{"formula": "Ti4Si3C", "sg": "Pm-3m", "xc": "PET-MAD-S 1.6 (machine-learned potential)", "remark": "doubtful: the cell and its end members may not have kept one structure", "energy of mixing from TiC and TiSi in the Fm-3m structure [meV/atom]": 291.8}